Calculations on SrNb2Ir2 (space group I4/mmm, No. 139) with r²SCAN yield a partial DOS of Sr 4d states at EF per eV and Sr atom of 0.44, a partial DOS of Nb 4d states at EF per eV and Nb atom of 0.68 and a partial DOS of Ir 5d states at EF per eV and Ir atom of 0.18. With r²SCAN, we obtain for Zr2Co3Ga (space group P6_3/mmc, No. 194) a partial DOS of Zr 4d states at EF per eV and Zr atom of 0.54, a partial DOS of Co 3d states at EF per eV and Co atom of 0.46, a partial DOS of Ga 4s states at EF per eV and Ga atom of 0.008 and a partial DOS of Ga 4p states at EF per eV and Ga atom of 0.18. With r²SCAN, we obtain for La4ZnSi3 (space group Pmm2) a partial DOS of La 5d states at EF per eV and La atom of 0.68, a partial DOS of La 4f states at EF per eV and La atom of 0.071, a partial DOS of Zn 3d states at EF per eV and Zn atom of 0.011 and a partial DOS of Si 3p states at EF per eV and Si atom of 0.16. Calculations on Y5Cu2Ag (space group I4/mcm, No. 140) with r²SCAN yield a partial DOS of Y 4d states at EF per eV and Y atom of 1.20, a partial DOS of Cu 3d states at EF per eV and Cu atom of 0.078 and a partial DOS of Ag 4d states at EF per eV and Ag atom of 0.063. Calculations on MgZr4C2Bi (space group P-6m2, No. 187) with r²SCAN yield a partial DOS of Zr 4d states at EF per eV and Zr atom of 0.70, a partial DOS of C 2p states at EF per eV and C atom of 0.095, a partial DOS of Bi 6s states at EF per eV and Bi atom of 0.030 and a partial DOS of Bi 6p states at EF per eV and Bi atom of 0.41. Calculations on Y8CuAg2 (space group Cm, No. 8) with r²SCAN yield a partial DOS of Y 4d states at EF per eV and Y atom of 0.88, a partial DOS of Cu 3d states at EF per eV and Cu atom of 0.066 and a partial DOS of Ag 4d states at EF per eV and Ag atom of 0.059. Calculations on YSc4Si4 (space group P2_12_12_1, No. 19) with r²SCAN yield a partial DOS of Y 4d states at EF per eV and Y atom of 0.93, a partial DOS of Sc 3d states at EF per eV and Sc atom of 1.11 and a partial DOS of Si 3p states at EF per eV and Si atom of 0.18. With r²SCAN, we obtain for Sc2CoNi3 (space group P63/mmc) a partial DOS of Sc 3d states at EF per eV and Sc atom of 0.40, a partial DOS of Co 3d states at EF per eV and Co atom of 0.73 and a partial DOS of Ni 3d states at EF per eV and Ni atom of 0.45. Calculations on YSc2Zn2 (space group Cmcm, No. 63) with r²SCAN yield a partial DOS of Y 4d states at EF per eV and Y atom of 1.20, a partial DOS of Sc 3d states at EF per eV and Sc atom of 1.29 and a partial DOS of Zn 3d states at EF per eV and Zn atom of 0.021. With r²SCAN, we obtain for YSc2GaC (space group P4/mmm, No. 123) a partial DOS of Y 4d states at EF per eV and Y atom of 0.11, a partial DOS of Sc 3d states at EF per eV and Sc atom of 0.16, a partial DOS of Ga 4s states at EF per eV and Ga atom of 0.001, a partial DOS of Ga 4p states at EF per eV and Ga atom of 0.048 and a partial DOS of C 2p states at EF per eV and C atom of 0.005. With r²SCAN, we obtain for Ta4Nb5Au (space group P4/mmm, No. 123) a partial DOS of Ta 5d states at EF per eV and Ta atom of 0.85, a partial DOS of Nb 4d states at EF per eV and Nb atom of 1.07 and a partial DOS of Au 5d states at EF per eV and Au atom of 0.19. With r²SCAN, we obtain for PrMo6Se8 (space group R-3, No. 148) a partial DOS of Pr 5d states at EF per eV and Pr atom of 0.25, a partial DOS of Mo 4d states at EF per eV and Mo atom of 0.90 and a partial DOS of Se 4p states at EF per eV and Se atom of 0.30. With r²SCAN, we obtain for MgPtZn4 (space group F-43m, No. 216) a partial DOS of Pt 5d states at EF per eV and Pt atom of 0.11 and a partial DOS of Zn 3d states at EF per eV and Zn atom of 0.002. With r²SCAN, we obtain for Sc2Al3Si2 (space group C2/m, No. 12) a partial DOS of Sc 3d states at EF per eV and Sc atom of 0.50, a partial DOS of Al 3p states at EF per eV and Al atom of 0.15 and a partial DOS of Si 3p states at EF per eV and Si atom of 0.14. Calculations on La2AgAl2 (space group C2/m, No. 12) with r²SCAN yield a partial DOS of La 5d states at EF per eV and La atom of 0.94, a partial DOS of La 4f states at EF per eV and La atom of 0.094, a partial DOS of Ag 4d states at EF per eV and Ag atom of 0.067 and a partial DOS of Al 3p states at EF per eV and Al atom of 0.63. Calculations on Ca2RuIrGe2 (space group Ibam, No. 72) with r²SCAN yield a partial DOS of Ca 3d states at EF per eV and Ca atom of 0.56, a partial DOS of Ru 4d states at EF per eV and Ru atom of 0.62, a partial DOS of Ir 5d states at EF per eV and Ir atom of 0.38, a partial DOS of Ge 4s states at EF per eV and Ge atom of 0.013 and a partial DOS of Ge 4p states at EF per eV and Ge atom of 0.34.